Calculated properties

At the GGA-PBEsol level, lanthanum gold sulfide (LaAuS2) (C2/m) shows a harmonic average of the effective mass of holes over crystal directions of 0.866 m₀, a shear modulus (VRH average) of 10.18 GPa, a Young's modulus (Voigt–Reuss–Hill average) of 28.12 GPa, a Poisson's ratio (Hill) of 0.382 and a polycrystalline P-wave velocity of 2.949 km/s.
According to WC, the Ni-In-Sn compound Ni3InSn2 (P6/mmm) has a calculated bandgap energy of 0.00 eV.
According to PET-MAD-S 1.6+D3(BJ) (machine-learned potential), ordered Ba2ZnAs1.5P0.5 (Cm) has a shear modulus (VRH average) of 20.20 GPa, a Young's modulus (Voigt–Reuss–Hill average) of 52.77 GPa, a highest Gamma-point phonon wavenumber of the calculated cell of 261.2 cm^-1, a mixing enthalpy with respect to Ibam Ba2ZnAs2 and Ibam Ba2ZnP2 of 1.129 meV per atom, a Poisson's ratio (Hill) of 0.306 and a polycrystalline P-wave velocity of 3.694 km/s.
According to SOGGA, vanadium palladium sulfide (VPdS2) (R-3m) has a heat of formation of -0.78 eV/atom.
At the r²SCAN level, ordered Zn0.5Hg0.5Se (Cm) shows a volume of 26.0 Å^3/atom.
At the SevenNet-l3i5 (machine-learned potential) level, TiZnGe (P-6m2) shows a volume of 16.0 Å^3/atom.
According to rVV10, ZrGeS2Se2 (P-3m1) has a bulk modulus of 36 GPa.
At the GGA-PBEsol level, calcium silicide (Ca2Si3) (Immm) shows a heat of formation of -0.40 eV/atom.
According to r²SCAN, SrW2O6 (C2/m) (-1.5% biaxial strain in the (001) plane) has a calculated direct band gap of 1.652 eV.
At the r²SCAN level, tantalum ruthenium silicide (TaRu5Si4) (P4/mmm) (remark: doubtful) shows a lowest optical phonon frequency at Γ (imaginary shown as negative) of 22.07 cm^-1.
According to GGA-PBEsol, the Ir-Rh compound Ir7Rh (Fm-3m) has a lowest optical phonon frequency at Γ (imaginary shown as negative) of 112.9 cm^-1, a total EPC strength λ of 0.400 and an electron MFP at 300 K of 8.276 nm.
According to WC, potassium barium arsenide (KBaAs) (P63/mmc) has a heat of formation of -0.79 eV/atom.